monoclinic lead sesquioxide (Pb2O3) (P2_1/c), (100) surface plane | HSE06, as a correction to r2SCAN+rVV10 | E_vac − E_VBM (HSE06) 5.90 eV | EA (HSE06) 3.88 eV
monoclinic W2Ba2N5 (C2/m), (001) surface plane | HSE06, as a correction to r2SCAN+rVV10 | E_vac − E_VBM (HSE06) 1.74 eV | depth of the HSE06 conduction band edge below the vacuum level at the most stable surface 1.08 eV
BaMg2P2 (P-3m1), (10-11) surface | HSE06, as a correction to r2SCAN+rVV10 | E_vac − E_VBM (HSE06) 3.92 eV | EA (HSE06) 2.14 eV
Ge3Se2S (Pnma), (100) surface | HSE06, as a correction to r2SCAN+rVV10 | E_vac − E_VBM (HSE06) 5.08 eV | depth of the HSE06 conduction band edge below the vacuum level at the most stable surface 3.55 eV
chalcopyrite CuAlSe2 (I-42d), (110) surface | HSE06, as a correction to r2SCAN+rVV10 | E_vac − E_VBM (HSE06) 5.97 eV | depth of the HSE06 conduction band edge below the vacuum level at the most stable surface 3.63 eV
tetragonal Ga2GeSe (I-42d), (110) surface plane | HSE06, as a correction to r2SCAN+rVV10 | E_vac − E_VBM (HSE06) 5.24 eV | depth of the HSE06 conduction band edge below the vacuum level at the most stable surface 3.97 eV
tetragonal lanthanum oxytelluride (La2O2Te) (I4/mmm), (103) surface plane | HSE06, as a correction to r2SCAN+rVV10 | E_vac − E_VBM (HSE06) 4.52 eV | EA (HSE06) 1.63 eV
rocksaline MoMgN2, (10-10) surface plane | HSE06, as a correction to r2SCAN (remark: about 0.4 eV more on a face of like energy) | E_vac − E_VBM (HSE06) 3.07 eV | EA (HSE06) 1.82 eV
tetragonal tripotassium vanadate (K3VO4) (I-42m), (100) surface plane | HSE06, as a correction to r2SCAN+rVV10 (remark: a learned potential puts a cut that couldn't be used 0.11 J/m² lower; the crystal distorts in a learned potential) | E_vac − E_VBM (HSE06) 6.97 eV | depth of the HSE06 conduction band edge below the vacuum level at the most stable surface 1.51 eV
zinc aluminate spinel (Fd-3m), (100) surface plane | HSE06, as a correction to r2SCAN+rVV10 | E_vac − E_VBM (HSE06) 7.31 eV | depth of the HSE06 conduction band edge below the vacuum level at the most stable surface 1.26 eV
rhombohedral AlZnAsSe (R3m), (11-20) surface plane | HSE06, as a correction to r2SCAN+rVV10 | E_vac − E_VBM (HSE06) 5.94 eV | depth of the HSE06 conduction band edge below the vacuum level at the most stable surface 3.38 eV
Ba(AsF6)2 (P-4m2), (001) surface | HSE06, as a correction to r2SCAN+rVV10 | E_vac − E_VBM (HSE06) 12.24 eV | depth of the HSE06 conduction band edge below the vacuum level at the most stable surface 3.95 eV